Computed values

[HSE06] rhombohedral In2TeSe2 in R3m: calculated smallest direct band-gap energy Eg,dir = 0.33 eV, calculated SOC-corrected band gap = 0.00 eV
[HSE06] orthorhombic AlSiCN in Pmn2_1: calculated smallest direct band-gap energy Eg,dir = 4.78 eV
[HSE06+D3] CsBe2Al2SbTe4 in P-421m: calculated smallest direct band-gap energy Eg,dir = 2.01 eV, calculated SOC-corrected band gap = 1.78 eV, D_calc = 5.02 g/cm³, formation energy with respect to competing phases = 58 meV atom⁻¹
[HSE06] Li2ZnPtTi2O8 in P212121: calculated smallest direct band-gap energy Eg,dir = 4.03 eV
[r2SCAN] Sr5O4Te in Cmmm: calculated smallest direct band-gap energy Eg,dir = 2.64 eV
[HSE06] Ba2Ge5Si3O18 in P-6: calculated smallest direct band-gap energy Eg,dir = 5.55 eV, calculated SOC-corrected band gap = 5.35 eV, D_calc = 4.42 g/cm³, formation energy with respect to competing phases = 9 meV atom⁻¹
[HSE06] rhombohedral Mg11Al6Ti6O32 in R-3m: calculated smallest direct band-gap energy Eg,dir = 4.97 eV, D_calc = 3.60 g/cm³, formation energy with respect to competing phases = 50 meV atom⁻¹
[HSE06] high-temperature barium metasilicate: calculated smallest direct band-gap energy Eg,dir = 6.50 eV
[HSE06] orthorhombic PbZrO3 (lead zirconate) in Pbam: calculated smallest direct band-gap energy Eg,dir = 3.86 eV, calculated SOC-corrected band gap = 3.57 eV
[HSE06] rhombohedral KBiO3 (potassium bismuthate) in R-3: calculated smallest direct band-gap energy Eg,dir = 2.88 eV, calculated SOC-corrected band gap = 2.80 eV, D_calc = 5.77 g/cm³, formation energy with respect to competing phases = -41 meV atom⁻¹; vs experimental value: KBiO3 (phase not stated): band gap = 2.04 eV
[HSE06] tetragonal NaSr2O(PO4) in I4/mcm: calculated smallest direct band-gap energy Eg,dir = 4.75 eV, calculated SOC-corrected band gap = 4.75 eV
[HSE06] orthorhombic K2V2Mo2SiO12 in P2_12_12_1: calculated smallest direct band-gap energy Eg,dir = 2.14 eV, calculated SOC-corrected band gap = 2.14 eV